Computed values

Sr3ZnN in Pm-3m; SOGGA; electronic density of states near the Fermi level (within about 0.4 eV): 0.769 states/eV per atom
Y3Ag2Si4 in C2/m, substitutional Ge on the Si site (next to 2 Ag and 1 Si), substituted fraction x = 1/12; PBEsol; electronic density of states near the Fermi level (within about 0.4 eV): 0.374 states/eV per atom
Hf3Zr3TaN8 in R-3m, neutral N vacancy (5-fold site), supercell size: 30 atoms; PBEsol; electronic density of states near the Fermi level (within about 0.4 eV): 0.285 states/eV per atom
NbVGe2Sb2 in P4mm, substitutional Zr on the Nb site, substituted fraction x = 1/4; r²SCAN+SOC; electronic density of states near the Fermi level (within about 0.4 eV): 0.314 states/eV per atom
Sc4Rh2AuCu in R-3m, substitutional Pd on the Cu site, substituted fraction x = 1/4; HISS; electronic density of states near the Fermi level (within about 0.4 eV): 0.423 states/eV per atom
ordered Ge1.75Si0.25C in P3m1, neutral antisite Ge on the C sublattice (site 1 of 4), supercell size: 36 atoms; PBEsol; electronic density of states near the Fermi level (within about 0.4 eV): 0.244 states/eV per atom
Ca2MgPt4Sn3 in P-4m2, neutral native Sn interstitial, supercell size: 30 atoms; HSE06; electronic density of states near the Fermi level (within about 0.4 eV): 0.347 states/eV per atom
Pd5Si in Cmcm; HSEsol; electronic density of states near the Fermi level (within about 0.4 eV): 0.453 states/eV per atom
Ir3Co in P-6m2; r2SCAN; electronic density of states near the Fermi level (within about 0.4 eV): 0.969 states/eV per atom; spin polarisation near the Fermi level: 1.94 %; maximum site-projected spin moment: 2.099 Bohr magnetons
Au2AgIn2Sn in P-4m2, neutral Sn-on-Ag antisite, 24-atom cell; HSE06 (remark: doubtful); electronic density of states near the Fermi level (within about 0.4 eV): 0.282 states/eV per atom
Nb3Au2 in I4/mmm, V substituting for Nb (next to 2 Au and 12 Nb), 1 in 15; MS2; electronic density of states near the Fermi level (within about 0.4 eV): 0.663 states/eV per atom
ZrTaW14 in Cmmm; WC; electronic density of states near the Fermi level (within about 0.4 eV): 0.420 states/eV per atom
LaZrN2 in R-3m, neutral N vacancy, 28-atom cell; r2SCAN; electronic density of states near the Fermi level (within about 0.4 eV): 0.307 states/eV per atom
ordered TaRhGa0.5Al0.5 in Amm2; r²SCAN+SOC; electronic density of states near the Fermi level (within about 0.4 eV): 0.486 states/eV per atom
Mg2Sc3Ag in P4/mmm, neutral Mg vacancy, supercell size: 24 atoms; LDA; electronic density of states near the Fermi level (within about 0.4 eV): 1.263 states/eV per atom
Co2Al3Si in Fd-3m; mBEEF; electronic density of states near the Fermi level (within about 0.4 eV): 0.326 states/eV per atom